DFT results

Crystal & Space group & Case & Method & Remark & Result \\
\hline
Be2Mg2Se3Te & R3m & - & r²SCAN & - & density 3.864 g/cm³; mean distance to the nearest neighbour 2.374 Å; lattice constant a 3.990 Å; lattice constant c 40.32 Å; mean distance from the Mg site to its 4 nearest neighbours 2.608 Å \\
IrGe2 & Fm-3m & - & WC & - & calculated band gap 0.0 eV \\
trigonal PbRuTeO6 & P312 & - & r²SCAN & - & volume 14 Å³ per atom \\
antiperovskite Mn3CuN & Pm-3m & - & HSE06 & not the ground state & volume 13 Å³ per atom \\
tetragonal KNa3O2 & P-4m2 & - & HSE06 & - & electron effective mass 0.38 electron masses \\
monoclinic La3Y3Bi3Te2Se & Cm & at 1 GPa & PBEsol & - & density of states within about 0.4 eV of the Fermi level 0.466 states/eV per atom \\
rhombohedral BeCdZn2O4 & R3m & - & r²SCAN & doubtful & static dielectric constant 44 \\
CaCrO4 & I41/amd & - & LDA & - & calculated smallest direct gap 2.243 eV \\